crystal  symmetry  case  theory  remark  result
Cu₇Si (101̄0)  P6̄m2, #187  -  r²SCAN  -  surface energy per unit area 1.43 J/m2
ZnSbO3  R3  -  r2SCAN+rVV10  -  computed E_gap 1.53 eV
AgCd₃(H₂PO₃)₈·4H₂O  P1, #1  -  r2SCAN+rVV10  the magnetic order is undecided  site magnetic moment (max.) 0.55 Bohr magnetons; spontaneous magnetization 0.02 T; energy gain of the FM state over the most stable alternative spin configuration 0.0 meV per magnetic atom
TaNb₆Al (100)  Pm3̄, #200  -  BEEF-vdW, on RPBE's structures  -  BEEF-vdW adsorption energy of CO -2.18 eV
TiV₂O₇  Pa3̄, #205  -  HSE06  -  formation energy per atom -2.65 eV per atom
fluorite-type NbH2  Fm-3m  -  r²SCAN  -  formation energy per atom -0.27 eV per atom
ordered Ba₀.₅Sr₀.₅Zr₀.₀₆₂₅Ti₀.₉₃₇₅O₃  Imm2, #44  -  r2SCANh  -  computed E_gap 3.14 eV
La₂MgTiO₆ (lanthanum magnesium titanate)  P2₁/c, #14  -  r2SCAN for the defects, against the other code's G0W0 band edges  -  p-type limit of E_F − E_V(G0W0) 1.87 eV; n-type Fermi-level limit below the G₀W₀ conduction band edge 0.62 eV
ZnAlSbTe  R3m, #160  start: r²SCAN  GW (G0W0 from r2SCAN)  -  computed E_gap 2.22 eV
Sr₂GeO₄ (strontium orthogermanate)  Pna2₁, #33  Cuᵢ defect  r2SCAN, against HSE06's band edges  -  donor ionisation energy (E_C − E_D) 1.36 eV; depth ΔE of the deepest defect level from the closer of E_c and E_v 1.75 eV; acceptor ionization energy ΔE_A from the valence band edge 4.12 eV
Ag₁₆Hg₈Ge₇TcO₃₂  P2, #3  -  r²SCAN  the magnetic order is undecided  magnetization M 0.02 μB per atom
ZrIrSn  P6̄2m, #189  -  r²SCAN  -  magnetization M 0.00 μB per atom
V6GeSi  Pm-3  (221) surface  r²SCAN  -  surface energy per unit area 2.58 J/m2
Sr₄Ta₂O₉  P3̄c1, #165  -  r²SCAN  -  K_0 107 GPa
Ca7FeRu16O48  P-31m  -  r²SCAN  -  formation energy per atom -1.58 eV per atom
Sm₂As₄O₉  P1̄, #2  Ge_As defect  r2SCAN+rVV10, against HSE06's band edges  4f levels left out  depth ΔE of the deepest defect level from the closer of E_c and E_v 1.52 eV; donor ionisation energy (E_C − E_D) 3.88 eV; depth of the impurity acceptor level above the top of the valence band 1.52 eV
Ba3Bi5  Fdd2  -  PBEsol  -  magnetization M 0.00 μB per atom
Fe₃Pd₄ (311̄)  C2/m, #12  -  r²SCAN  -  work function 4.68 eV
Y6O  Pnma  -  r²SCAN  -  volume 27.9 Å3/atom
ZnAl₄As₄Se  R3m, #160  -  r2SCAN+rVV10  -  computed E_g^dir 2.14 eV
CaCu₆In₆ (001)  Immm, #71  -  r²SCAN  -  surface energy per unit area 0.91 J/m2
BiSe₂ (bismuth diselenide)  C2/m, #12  -  optB86b-vdW  -  formation energy per atom -0.30 eV per atom
RbLiSe  P4/nmm, #129  -  r²SCAN  -  E_form of the lowest-energy stoichiometric antisite pair 2.25 eV
La₇YNb₂₄O₇₂  Cm, #8  -  HSE06  -  computed E_g (with SOC) 3.30 eV
Hf4TiN5  C2/m  -  r²SCAN  -  elastic shear modulus 166 GPa; modulus of elasticity 413 GPa
FeCoP  Pnma, #62  -  r²SCAN  -  computed E_gap 0.00 eV
Li2AlBO4  I-4  -  r²SCAN  -  formation energy per atom -2.72 eV per atom
Y₄Sb₃Se  Cmmm, #65  -  PBEsol  -  mass density 6.09 g/cm³; decomposition energy ΔE_d (compound minus competing phases) 4 meV per atom; density of states at the Fermi level 0.24 per eV per atom
FeCo₃Ga₄  P4/mmm, #123  -  r²SCAN  -  volume 11.9 Å3/atom
La₇Ta₈VO₈N₁₆  P1, #1  -  HSE06  -  formation energy per atom -1.96 eV per atom
tetragonal lanthanum vanadate  I4₁/amd, #141  -  r²SCAN  -  elongation of the equilibrium crystal habit 1.88; flatness of the equilibrium crystal shape 1; dominant facet family's share of the equilibrium crystal shape (ECS) area 69 %; average surface energy of the equilibrium crystal shape 0.644 J/m2; E_form (5 nm NP) -3.212 eV per atom; Wulff shape sphericity Ψ 0.82
Sn₈Ge₁₅ReO₄₈  P1, #1  -  r²SCAN  -  formation energy per atom -1.71 eV per atom